We ran r²SCAN+rVV10 on the reaction BH3(g) → BH2* + H* (dissociative adsorption; BH2 goes to the Ge atom and H to the Si atom) at the two atoms of one dimer (bare Si and bare Ge) on clean Si₀.₅Ge₀.₅(001)-(2×1), coherently strained to the Si lattice constant (−2.0%) (surface cell area 2.36 nm²) (remark: one random arrangement of the alloy; other bonds change too) and found that its length of the new B-Ge bond in the product is 1.99 Å and its length of the new H-Si bond in the product is 1.50 Å.